First-principles data

Cu (space group Fm-3m), diffusion of interstitial boron, B2H6/H2 atmosphere at 1 bar per gas, treated as a dilute solid solution with no compound precipitation by r2SCAN+rVV10 + harmonic transition-state theory on rescaled r2SCAN geometries and vibrations (remark: the same calculation in r2SCAN missed its lab check on diffusivities) → log10 P (permeability in atoms/m/s, T = 100 °C) -6.4, log10 P (permeability in atoms/m/s, T = 400 °C) 9.1, log10 P (permeability in atoms/m/s, T = 800 °C) 16.4
non-crystalline HfSiO4, reaction Hf-O + HCl → Hf-Cl + H-O of one molecule with one Hf-O bond, one representative bond of length 2.16 Å between the attacked Hf (bound to 7 O) and the departing O (bound to 1 Si and 2 Hf, at 91° and 137° to the bond) by rev-vdW-DF2 on r2SCAN+rVV10 geometries (remark: not checked against measurements; a learned potential made the glass; the search is unsure in glasses with a metal) → energy of the unreacted molecule adjacent to the bond vs. the isolated molecule and guest-free glass 0.16 eV
fluorinated m-HfO2(-111) at a coverage of 18.3 F atoms nm⁻², surface Hf atom (bonded to 3 O and 4 F, and to O of the adsorbate; 2.1 Å below the adsorbate-free surface's top heavy atom) beside intact adsorbed acetic acid, 0.76 nm⁻² coverage by HSE06 ΔSCF on r2SCAN+rVV10 geometries (remark: its lab check passed, but had no case like this; the surface is metastable, as it has a lower form; its calibration, in a metal, may not carry over; a bond of the surface opens; less sure for a transition metal in a compound) → Hf 4f7/2 core-electron binding energy (CEBE) from the adsorbate-free substrate's vacuum level on a scale anchored to one measured line 24.99 eV
MoS2 monolayer, one impact of a neutral 25 eV H atom, incident along the normal, on a line that passes 1.44 Å from S at the top and 1.89 Å from S at the top, slab at 0 K, at the moment of the greatest force on the projectile by r2SCAN+rVV10 on r2SCAN geometries (remark: not checked against measurements; one trajectory, not a mean) → PE vs. resting slab + distant projectile 0.49 eV